Calculated properties

LDA on r2SCAN+rVV10 geometries run on freestanding ZrO2 membrane with (112) faces and 8 cation layers, derived from the tetragonal P42/nmc polymorph, indexed using lattice constants 3.6 × 3.6 × 5.2 Å, O-to-N exchange, 1 × (3 O out, 2 N in) per face per lateral cell of 37 Å² (remark: not checked against measurements; the bare film is only metastable; it may have no barrier to the lower form; only metastable) finished: energy change from the bare film (per 3 O replaced by 2 N, taking up NH3 and giving off H2O, negative if favorable) = 4.232 eV
PBEsol on r2SCAN+rVV10 geometries run on freestanding Hf0.5Zr0.5O2 membrane with (110) faces and 6 cation layers, derived from the tetragonal P42/nmc polymorph, 1 HF adsorbed on each side of the slab per 26 Å² cell, Hf and Zr on alternating planes, indexed to a 3.6 × 3.6 × 5.2 Å bulk cell (remark: not checked against measurements; the bare film is only metastable; it may have no barrier to the lower form; only metastable) finished: energy change from the bare film (per HF taken up, negative if favorable) = -2.270 eV